Computed values

(NH4)3KSn4F12 (P1, triclinic), (100)-oriented surface / DFT (r2SCAN) / surface energy: 0.2 J/m2